C16H6S6 (space group C2/c) (1 GPa) was studied in r2SCAN+D4, where its direction-averaged hole mass mh (harmonic mean) equals 1.136 m_0.